Simulation summary

Task: estimate the ωB97M-V/SMD//B3LYP-D4 result for Hf-O bond cleavage in the Hf(OH)<sub>3</sub>-OTi(OH)<sub>3</sub> cluster model of doped or mixed HfO<sub>2</sub> by H<sub>3</sub>PO<sub>4</sub> in aqueous solution (3 further explicit waters, etchant at 1 mol/L, an alternative to the lowest path found, a path on which the metal first binds the new group) (remark: this method missed its lab check; the metal has fewer neighbors than in many solids, so may react far more easily than its film; the metal may hold too few waters; ωB97M-V's barriers on metals are below measured ones; forms with a further bridge, which can be much lower, were left out).
Answer: activation free energy at 25 °C (largest rise from the reactants or any earlier minimum) 68.9 kJ/mol